Simulation summary

| compound | system | functional | remark | result |
|---|---|---|---|---|
| a-InGaZnO (atomic ratio In:Ga:Zn:O = 14.3:14.3:14.3:57.1) | In_Ga center, avg. over sites | DFT-r2SCAN | the same calculation in HSE06 failed its lab check; a learned potential made the glass | (0/1+) level relative to the valence band maximum -0.16 eV |
| a-ZrO (atomic ratio Zr:O = 33.3:66.7) | Mg_Zr center, avg. over sites | DFT-r2SCAN | the same calculation in HSE06 failed its lab check; a learned potential made the glass | acceptor ionization energy (1−/0) 0.94 eV; (2−/1−) level relative to the valence band maximum 0.43 eV; (2−/0) level relative to the valence band maximum 0.69 eV |